Computed values

crystal	symmetry	system	theory	result
Zn2Hg3SeTe4(11-20)	R3m	8.8 Å film	MACE-MPA-0 (machine-learned potential)	specific surface energy 0.06 J m-2
Cd2BeSSe2(010)	Imm2	6.1 Å film	PET-OMat-S (machine-learned potential)	specific surface energy 0.36 J m-2
2H-VS2	-	2D sheet, 5 layers	PBE+D3(BJ)	net magnetic moment μ 0.28 μB/atom
HfSTe	P3m1	-	GGA-PBEsol	electronic DOS in a window of about ±0.4 eV centered on the Fermi energy 0.216 states/eV per atom
ordered Ta0.25Nb0.75O2(010)	Cmmm	7.0 Å film	GGA-PBE	WF 3.94 eV
FeNaAs	P4/nmm	Cd incorporated on the Na sublattice (Cd_{Na}), 1 in 8	SevenNet-l3i5 (machine-learned potential)	substitution energy E_sub 0.68 eV
FeB-type TiSi	Pnma	(001) surface, 7.4 Å film	DFT-LDA	specific surface energy 2.86 J m-2
Li3As(110)	Fm-3m	10.8 Å film	PBE+D3(BJ)	valence band maximum below the vacuum level 4.00 eV